DFT results

DFT-r2SCAN predicts that SrMg2Pd2 (I4/mmm) has a density of 5.25 g/cm³, an energy above competing phases of 29 meV/atom, a cohesive energy of 3.26 eV/atom and a states at Fermi level of 0.34 per eV per atom.
DFT-PBEsol gives Zr4NbGe2Si (I4/mcm) a density of 7.08 g/cm³, an energy above competing phases of 69 meV/atom and a states at Fermi level of 0.83 per eV per atom.
r2SCAN+rVV10 gives InSi2P (P21/m) a density of 3.72 g/cm³, an energy above competing phases of 50 meV/atom and a cohesive energy of 4.08 eV/atom.
DFT-r2SCAN gives Ga3AlN4 (Cm) a density of 5.45 g/cm³, an energy above competing phases of 4 meV/atom and a cohesive energy of 4.80 eV/atom.
r2SCAN+rVV10 gives Sb8O8BrCl3F4 (P1) a density of 4.91 g/cm³.
DFT-r2SCAN gives indium fluoride (InF3) (Cmcm) a density of 3.98 g/cm³, an energy above competing phases of 12 meV/atom and a cohesive energy of 4.05 eV/atom. Measurements on InF3 (R-3c) find a cohesive energy of 4.31 eV per atom (heats of formation). Measurements on InF3 (hexagonal, R-3c) find a density of 4.39 g/cm³ (298 K).
r2SCAN+U predicts that Na2VO2F (C2/m) has a density of 3.78 g/cm³ and an energy above competing phases of 14 meV/atom.
DFT-r2SCAN gives cadmium gold gallium telluride (Cd2AuGaTe4) (I-42m) a density of 6.40 g/cm³, an energy above competing phases of 28 meV/atom and a cohesive energy of 2.59 eV/atom.